interface of β-(In0.125Ga0.875)2O3 with β-AlGaO3, coherently strained to (010)-oriented β-Al0.5Ga1.5O3
functional: a dielectric-dependent hybrid+SOC
ΔE_c (β-AlGaO3 relative to β-(In0.125Ga0.875)2O3): 1.39 eV
computed bandgap of β-(In0.125Ga0.875)2O3: 4.89 eV
computed bandgap of β-AlGaO3: 6.26 eV

cubic cadmium fluoride (111) with a hexagonal cobalt(0001) overlayer
functional: r2SCAN+rVV10 with HSE06 band edges
remark: this method failed a lab check: a barrier's change between two metals on one substrate
n-SBH: 0.587 eV
p-SBH: 4.64 eV

cubic cesium chloride (110)/orthorhombic Sr2PdO3(001) heterostructure
functional: r2SCAN+rVV10 with HSE06 band edges
ΔE_v (CsCl relative to Sr2PdO3): -2.57 eV
ΔE_c (CsCl relative to Sr2PdO3): 1.99 eV

Sc3N2 in R-3m
functional: rev-vdW-DF2
magnetic moment: 0.00 μB/atom

orthorhombic potassium niobate (100)/cubic strontium zirconate (100) heterostructure
functional: r2SCAN+rVV10 with HSE06 band edges
ΔE_v (KNbO3 relative to SrZrO3): -1.31 eV
ΔE_c (KNbO3 relative to SrZrO3): -2.87 eV

Fm-3m SrF2(111) on R-3c Al2O3(0001)
functional: r2SCAN+rVV10 with HSE06 band edges
ΔE_v (SrF2 relative to Al2O3): -2.11 eV
ΔE_c (SrF2 relative to Al2O3): -1.24 eV

Fm-3m LiF(100) on F-43m BN(110)
functional: r2SCAN+rVV10 with HSE06 band edges
ΔE_v (LiF relative to BN): -2.74 eV
ΔE_c (LiF relative to BN): 3.31 eV

cubic rubidium oxide (110)/cubic Ca3BiN(110) heterostructure
functional: r2SCAN+rVV10 with HSE06 band edges
ΔE_v (Rb2O relative to Ca3BiN): -2.74 eV
ΔE_c (Rb2O relative to Ca3BiN): -0.701 eV

cubic ZrCoBi(110) on a cubic TaRuSb(110) substrate
functional: r2SCAN+rVV10
ideal work of separation (W_sep): 4.10 J/m²
shortest nearest-neighbor distance across the interface: 2.55 Å
interface dipole: -0.673 eV

hexagonal potassium antimonide (0001) on a tetragonal calcium chromate (110) substrate
functional: r2SCAN+rVV10
ideal work of separation (W_sep): 0.772 J/m²
shortest nearest-neighbor distance across the interface: 2.53 Å
interface dipole: -2.98 eV

interface of gallium arsenide with ZnMgSe (Zn fraction 0.625), coherently strained to (110)-oriented GaAs
functional: HSE06+SOC
ΔE_v (GaAs relative to Zn0.625Mg0.375Se): 1.23 eV
computed bandgap of GaAs: 1.30 eV
computed bandgap of Zn0.625Mg0.375Se: 2.69 eV

FeB-type HfSi
functional: r2SCAN
E_f: -0.86 eV per atom
experiment: formation enthalpy = -142 kJ/mol (298 K)

tetragonal gold(I) iodide (001)/cubic gallium arsenide (110) heterostructure
functional: r2SCAN+rVV10 with HSE06 band edges
ΔE_v (AuI relative to GaAs): -0.0586 eV
ΔE_c (AuI relative to GaAs): 0.737 eV

hexagonal ThIr5(0001) on a cubic aluminum antimonide (111)B substrate
functional: r2SCAN+rVV10
remark: this method failed a lab check: work of separation
ideal work of separation (W_sep): 3.62 J/m²

cubic cadmium sulfide (110) on a hexagonal silver aluminate (10-10) substrate
functional: r2SCAN+rVV10
ideal work of separation (W_sep): 0.633 J/m²
shortest nearest-neighbor distance across the interface: 2.27 Å
interface dipole: 0.299 eV

tetragonal germanium dioxide (100) with a rhombohedral antimony(0001) overlayer
functional: r2SCAN+rVV10 with HSE06 band edges
remark: this method failed a lab check: a barrier's change between two metals on one substrate
n-SBH: -0.120 eV
p-SBH: 3.87 eV